Computed values

[PBEsol] YRu4Si6 (I-42m), -3% uniaxial strain along [110]: density of states N(E) averaged over approximately E_F ± 0.4 eV = 0.346 states/eV per atom, E(ε) − E(0) = 9.885 meV atom⁻¹, tension-positive uniaxial stress = -6.755 GPa
[r²SCAN] Nb6Pt7 (R-3m): density of states N(E) averaged over approximately E_F ± 0.4 eV = 0.824 states/eV per atom
[r²SCAN] Co3Ni5Ge4 (P3m1) (remark: doubtful: a missing or small moment may come from starting with too little spin, or none): density of states N(E) averaged over approximately E_F ± 0.4 eV = 0.729 states/eV per atom
[r2SCAN+SOC] Sc6Zr3SO2 (C2/m), +6.75% shear strain between [001] and [010]: density of states N(E) averaged over approximately E_F ± 0.4 eV = 0.858 states/eV per atom